Computed values

## a free-standing (001) film of 6 cation layers cut from monoclinic (P21/c) Hf0.5Zr0.5O2, Hf and Zr in alternate planes, with 1 HF taken up on each face per 27 Å² cell
r²SCAN+rVV10 results
remark: not checked against measurements; sensitive to the arrangement of H
mean bond distance of OH bridging 2 cations on the side with the lower vacuum level: 2.17 Å
mean Bader charge on OH coordinated to 2 cations on the lower-vacuum-level side: -0.69 e

## t-HfO2 (001) slab in vacuum (P42/nmc, 2 cation layers), indexed on a 3.6 × 3.6 × 5.2 Å cell, with 2 H2O taken up on each face per 25 Å² cell
r²SCAN+rVV10 results
remark: not checked against measurements; the film left that phase as it relaxed, and what it became depends on the search
⟨dM–OH⟩ for surface μ_2-OH: 2.19 Å
average q_Bader of surface OH bound to 2 cations: -0.68 e

## freestanding (001)-oriented ZrO2 thin film 6 cation layers thick, cut from the ferroelectric orthorhombic Pca2_1 phase, polar axis c, at +1.5% biaxial strain, with 1 × (OH⁻ added on the positive face and H⁺ added on the negative face) per 27 Å² cell
r²SCAN+rVV10 results
remark: not checked against measurements
mean length of the bonds from OH to its 2 coordinating metal ions at the negative polar termination: 2.20 Å
average Bader charge of OH coordinated to 2 cations on the negatively polarized surface: -0.69 e